Computed values

formula, space group, system, theory, remark, result
cyclo[CH(SiH3)CHCHCHCH] on Si-terminated IrSi(011) (axes b < a < c), -, -, optB88-vdW//rev-vdW-DF2, "the same calculation in rev-vdW-DF2 missed its lab check; some starts fell apart, so it may be short-lived", "E_ads (negative if bound) -1.57 eV; formation energy taking SiH4(g), CH4(g) and H2(g) as reference states 4.39 eV"
bond-breaking step that turns adsorbed CNH into adsorbed CN plus hydrogen adatom on Si/Ti-terminated Ti5Si3(0001), -, -, harmonic transition-state theory on RPBE//rev-vdW-DF2, the program warned about an electronic state; its magnetic state may differ from rev-vdW-DF2's, "log10 of the reverse rate constant in s⁻¹ at 300 °C, per site at unit coverages -3.7"
CCHCHCHCC(ads) → CCCHCHCC(ads) + H(ads) on the Mo(111) surface, -, -, optB88-vdW//rev-vdW-DF2, not checked against measurements, ΔE of reaction with adsorbates at infinite separation -0.40 eV
gas-phase dissociation HfMe(NMe2)2⁺ → HfMe(NMe2) + NMe2⁺, -, -, ωB97M-V//ωB97X-D3(BJ), "not checked against measurements; the spin-orbit correction may lower a closed shell slightly too much; a ground state's spin is unsure; the ion is taken intact, though it has a lower isomer", reaction energy for dissociation at 0 K 7.05 eV
2H-MoTe2, -, Mo-site Ru, r2SCAN+rVV10 with HSE06 band edges, less sure for a partly filled d or f shell, transition level ε(1+/0) measured from the VBM 0.62 eV; transition level ε(1+/0) measured down from the CBM 0.57 eV
"silanol-terminated SiO2 (α-cristobalite, (101) face) with 4.9 single ≡Si–OH sites per nm²", -, "C atom (in C12H29HfO4; bonded to 3 H and C; one of 8 alike) of reacted Hf(OiPr)4 (turned into C12H29HfO4 (with H from the slab, on O)), 0.61 nm⁻² coverage", PBEsol ΔSCF on r2SCAN+rVV10 geometries, "its lab check passed, but had no case like this; other products may be lower", "EB(C 1s) (adsorbate-free surface E_vac = 0, calibrated to one experimental line) 289.87 eV"
CNH2 adsorbed on Hf/N-terminated HfN(100), -, -, optB88-vdW//rev-vdW-DF2, the same calculation in rev-vdW-DF2 missed its lab check; the program warned about an electronic state, "formation energy taking CH4(g), NH3(g) and H2(g) as reference states 2.29 eV"
fluorine substituting for oxygen in amorphous indium gallium oxide with In:Ga = 1:1, -, at the oxygen site bound to gallium at 1.84 and 1.86 Å and to indium at 2.08 Å before defect formation, DD-PBE0, a learned potential made the glass; not checked against measurements; one site in one model, "reaction energy for filling the oxygen vacancy with ½F2 (charge state 0 → +1, Fermi level at the CBM, negative if favorable) -4.14 eV; reaction energy for filling the oxygen vacancy with ½F2 (charge state +2 → +1, Fermi level at the CBM, negative if favorable) -4.10 eV"
fragmentation of an isolated TiCl(NH2)3 molecule into TiCl(NH2)2⁻ and NH2 upon electron attachment, -, -, r2SCAN-D4//ωB97X-D3(BJ), not checked against measurements; a ground state's spin is unsure, thermodynamic threshold (T = 0 K) 3.21 eV
amorphous In-Ga-Zn oxide (In:Ga:Zn = 3:1:1), -, "O atom (bonded to 3 In; 1.69 Å from the defect) at interstitial H (charge +1; as a hydroxyl; nearest metals In at 2.6 Å, In at 2.6 Å, In at 2.8 Å, In at 2.9 Å and In at 3.1 Å)", LAK on r2SCAN geometries, such values missed their lab check; a learned potential made the glass, nuclear quadrupole coupling constant C_Q of ¹⁷O 3.83 MHz
sp²-bonded amorphous BN, -, "reaction B-N + NH3 → B-NH2 + H-N of one molecule with one B-N bond, bond selected as typical, B–N distance 1.5 Å, first shell of 3 N for the attacked B and 3 B for the leaving N, B–N–B angles involving the bond 114°, 115°", PBE0-D3(BJ) on r2SCAN+rVV10 geometries, the glass is a bond-switching model; the highest of 2 saddles, theoretical Eg(Γ) at the transition state 4.18 eV
one Pb atom on free-standing monolayer h-BN with a single B vacancy, -, where it lands, r2SCAN+rVV10, this method missed its lab check, out-of-plane distance from the centre plane of the sheet 1.82 Å
amorphous 2:1:3 indium-gallium-zinc oxide, -, "In atom (neighbours O at 2.05, 2.08 and 2.20 Å; nearest metal Zn at 3.00 Å; 1.89 Å from the defect) with the most spin in its sphere at an O vacancy (charge +1; the missing O was bonded to 2 In and 2 Zn; nearest metals In at 1.9 Å, Zn at 2.1 Å, In at 2.4 Å, Zn at 2.5 Å and Zn at 3.5 Å)", r²SCAN, a learned potential made the glass; this form is never the stable one in HSE06, atomic s spin population ρs in the PAW sphere 0.099 electrons; p-orbital spin population in the atom's PAW sphere 0.084 electrons; d contribution to the atomic spin moment inside the PAW sphere 0.006 electrons
the gas-phase dissociation SnMe3(CH2tBu)⁺ → SnMe2(CH2tBu) + CH3⁺, -, -, ωB97M-V//ωB97X-D3(BJ), not checked against measurements, reaction energy for dissociation at 0 K 4.61 eV
two-atom system of uncharged Cu and Ba in free space, -, lowest unrestricted SCF solution located, scalar-relativistic MP2, "less sure, as one determinant describes the pair poorly; unlike r2SCAN's", net number of unpaired spins at a separation of 1.3 Å 3; net number of unpaired spins at a separation of 1.4 Å 3; net number of unpaired spins at a separation of 1.5 Å 3
aqueous [MoO2(C3H3O4)2(H2O)] complex, -, "distorted octahedral, singlet, ligand bound by 3 carboxyl O, protonated at carboxyl O ×2; ligand, in any protonation state: malonate", ωB97M-V/SMD//B3LYP-D4 with no outer waters, -, Mo charge in Knizia's intrinsic atomic orbital scheme 1.87 e; mean intrinsic atomic orbital charge per malonate ligand -0.44 e; intrinsic atomic orbital (IAO) charge of the aqua ligand 0.09 e; avg. O(oxo) IAO charge -0.54 e; IAO partial charge of the most positively charged hydrogen atom 0.444 e
ReF6 + Si2H6 → ReHF5 + SiH3SiH2F ligand-exchange transition state in the gas phase, -, doublet pathway, ωB97X-D3(BJ), -, length of the developing silicon–fluorine bond 2.09 Å; BO_Mayer(Si–F) of the forming bond 0.32
gas-phase dissociative electron attachment e⁻ + MoCp2(OH) → MoCp2⁻ + OH, -, -, ωB97M-V//ωB97X-D3(BJ), not checked against measurements, thermodynamic threshold (T = 0 K) 2.68 eV
Si2H6 adsorbed on bare rutile-phase SnO2(110), -, "undissociated, 0.78 molecules/nm²", r2SCAN+rVV10, "at best metastable, as a reacted form is lower in r2SCAN+rVV10", shortest H-Sn bond length between adsorbate and surface 2.15 Å; largest Δr(Si–H) upon adsorption 0.029 Å; largest Si-Si bond length change upon adsorption 0.004 Å
Cu, Fm-3m, "C-P pair (interstitial C and P on Cu's site), 108-site supercell, 4.04 Å apart, sharing 1 host neighbour, C beside 6 Cu", r²SCAN, -, change in relaxation volume upon pair formation 0.0 Å3; greatest distance moved by a host atom 0.14 Å; QTAIM atomic charge q(C) -0.94 e; shortest C-Cu interatomic distance 1.90 Å; QTAIM atomic charge q(P) -0.57 e; shortest P-Cu interatomic distance 2.45 Å
"monoclinic ZrO2, space group P21/c, with Gd on 6.25% and Ta on 6.25% of cation sites", -, "fully relaxed, single Zr28Gd2Ta2O64 SQS", r²SCAN, not checked against measurements, smallest of the three pseudocubic lattice parameters 5.164 Å; middle pseudocubic lattice parameter 5.237 Å; longest edge of the pseudocubic cell 5.340 Å
fcc Rh Σ11[1-10](995)/(-3 -3 13) ATGB, -, -, RPBE, the same calculation in r2SCAN missed its lab check; a lower structure may exist; may depend on the cell's size, EGB 0.995 J/m^2
amorphous In-Ga-Zn oxide (In:Ga:Zn = 3:2:1), -, "Ga atom (bonded to 4 O; 3.86 Å from the defect) at interstitial H (charge -1; as a hydroxyl; nearest metals Zn at 2.6 Å, Ga at 2.6 Å, In at 2.8 Å, Ga at 2.9 Å and Zn at 3.3 Å)", r²SCAN, "not checked against measurements; a learned potential made the glass; metals trap two of the electrons, and in HSE06 such forms are almost never as stable as charge +1; includes a lasting rearrangement of the glass; without the cell's charged background, about 0.2 eV higher per unit of positive charge; with the core hole its sign may differ", initial-state Ga 1s core-level shift (CLS) from the mean Ga binding energy in the defect-free film 0.04 eV; initial-state Ga 1s core-level shift (CLS) from the same atom's binding energy in the pristine structure 0.00 eV
electron-induced heterolytic dissociation Co(SiCl3)(CO)2 → Co(SiCl3)(CO)⁻ + CO⁺ in the gas phase, -, -, ωB97M-V//ωB97X-D3(BJ), not checked against measurements; a ground state's spin is unsure, thermodynamic threshold (T = 0 K) 12.97 eV
GaP, -, "interstitial H complexed with a vacant Ga site, minimum-energy configuration at every charge state", DD-r2SCAN, not checked against measurements, "defect relaxation volume for q = 0 -2.6 Å3; slope of the defect formation energy versus biaxial strain in the (001) plane (tensile positive) for charge state 0 17 meV/%; lowest slope of formation energy vs. tensile strain among defect orientations, uniaxial stress along [110], charge 0 -8 meV/%; dE_f/dε for uniaxial stress ∥ [110] (ε > 0 in tension, q = 0, max. over orientations) 25 meV/%"
amorphous 10:1:1 indium-gallium-zinc oxide, -, "In atom (bonded to 5 O; 3.31 Å from the defect) at an O vacancy holding one H (charge +1; as H on metal; the missing O was bonded to 3 In and 1 Zn; nearest metals In at 2.1 Å, In at 2.2 Å, Zn at 2.4 Å, In at 2.8 Å and In at 3.4 Å)", HSE06 on r2SCAN geometries, "such values missed their lab check, which had only other elements; a learned potential made the glass", C_Q(¹¹⁵In) 318 MHz
Pt, #225, Mn_Pt at the (111) intrinsic stacking fault, PBEsol on r2SCAN geometries, not checked against measurements, "E_seg at the site nearest the fault plane, negative for binding 0.011 eV; minimum segregation energy among sites near the fault, negative if attractive -0.037 eV"
amorphous InGaZnO4 generated with a cooling rate of 3 K/ps, -, "Zn atom (bonded to 4 O; to 5 O without the defect; 2.32 Å from the defect) at an O vacancy (charge 0; the missing O was bonded to 1 In, 1 Ga and 2 Zn; nearest metals Zn at 1.7 Å, Ga at 1.8 Å, Zn at 2.3 Å, In at 2.4 Å and Zn at 2.9 Å)", LAK on r2SCAN geometries, such values missed their lab check; a learned potential made the glass, ⁶⁷Zn NQCC (C_Q) 20.6 MHz
amorphous Al2O3 with 7.2 OH/nm², -, "reaction BuPO3H2 → O2P(OH)Bu* + H* (by O-H scission; BuPO3H2 = butylphosphonic acid), 1.11 nm² surface unit cell, gas-phase pressure of 10 Pa", transition-state theory on r2SCAN+rVV10, "this method missed its lab check on sticking probabilities; one patch of a glass that a learned potential made; other bonds change too; the product can fall back, so it assumes a further step that takes 1 s; the slab has a lower form; with estimated vibrations", "log10 of the net rate per site in s⁻¹ at 150 °C, ignoring competing reactions -2.3; log10 of the net rate per site in s⁻¹ at 250 °C, ignoring competing reactions -1.5; log10 of the net rate per site in s⁻¹ at 350 °C, ignoring competing reactions -0.9; log10 of the net rate per site in s⁻¹ at 450 °C, ignoring competing reactions -0.7"
C at the (20-21)[1-210] symmetric tilt grain boundary in hcp Ru, -, "interstitial, 1.39 solute atoms per nm²", PBEsol + Landauer transport, the same calculation in r2SCAN missed its lab check on pure metals' clean boundaries; may not be converged, impurity-induced excess boundary resistance (resistance × area) -0.036 fΩ m²; resistance-area product 0.436 fΩ m²; R̄ 39.5 %; G/A (Landauer) 0.9043 ×10¹⁵ S/m²
gas-phase reaction MoCl3(NMe2)2 → MoCl3(NMe2) + NMe2, -, -, PBE0-D3(BJ), -, "d_reactant(Mo-N), leaving ligand 1.888 Å; total WMBO to the leaving ligand 1.20; inverse compliance constant of the breaking bond 212 N/m; atoms-in-molecules (AIM) charge on the leaving ligand in the reactant -0.19 e; electronic bond dissociation energy without fragment relaxation 311 kJ/mol"
two-atom system of uncharged Sr and Cs in free space, -, "lowest electronic state found, relative to the separated-atom limit", scalar-relativistic MP2, "not checked against measurements; less sure, as one determinant describes the pair poorly", potential energy of interaction with the atoms 0.6 Å apart 1738.1 eV